Simulation summary

1. W7Ta(112) slab (P4/mmm, no. 123): r2SCAN+rVV10 electron work function 4.9 eV
2. AlCo3Fe2(01-11) slab (P-3m1, no. 164): r²SCAN electron work function 4.1 eV
3. Sn2Fe(10-11) slab (P6_222, no. 180): r²SCAN electron work function 4.3 eV
4. Mo3W2Nb4(12-33) slab (P-3m1, no. 164): r²SCAN electron work function 3.9 eV
5. LaN2(20-1) slab (C2/c, no. 15): r²SCAN electron work function 2.3 eV
6. Pd5Si(110) slab (C2/m, no. 12): r²SCAN electron work function 5.0 eV
7. RhIrB (Pnma), (100) surface: r²SCAN electron work function 5.7 eV
8. Al3AuHf2(11-23) slab (R-3m, no. 166): r2SCAN+rVV10 electron work function 4.2 eV
9. InSn4Te5 (R-3m), (10-17) surface: r2SCAN+rVV10 electron work function 4.4 eV
10. CuYSi2(001) slab (C2/m, no. 12): r²SCAN electron work function 4.0 eV
11. Zn3Au2Ca(11-21) slab (P6/mmm, no. 191): r²SCAN electron work function 3.9 eV
12. PtFeZr4(332) slab (I422, no. 97): r²SCAN electron work function 3.9 eV
13. SnPdLa(010) slab (Pnma, no. 62): PBEsol electron work function 3.6 eV
14. Sn2Y(041) slab (Cmcm, no. 63): r²SCAN electron work function 4.3 eV
15. TlEr3S(110) slab (Pnma, no. 62): r²SCAN electron work function 3.2 eV
16. WTiN2(110) slab (P4/mmm, no. 123): r²SCAN electron work function 3.3 eV
17. Bi6NbO12 (R-3), (11-20) surface: r²SCAN electron work function 5.2 eV
18. Sn4SbTe3(12-38) slab (R-3m, no. 166): r2SCAN+rVV10 electron work function 4.5 eV
19. Al8CoTa2(113) slab (P4/mmm, no. 123), non-spin-polarized: r²SCAN electron work function 4.6 eV
20. AlCu8(101) slab (I4/mmm, no. 139): r²SCAN electron work function 4.5 eV
21. SnIn2(11-1) slab (C2/m, no. 12): r2SCAN+rVV10 electron work function 4.0 eV
22. Pt (Fm-3m), (111) surface: r²SCAN electron work function 5.8 eV; vs experiment: work function = 5.8 eV (single crystal, (111) face)
23. MoN2 (P-6m2), (0001) surface: r²SCAN electron work function 6.7 eV
24. CsCl-type AlOs(310) slab: PBEsol electron work function 4.5 eV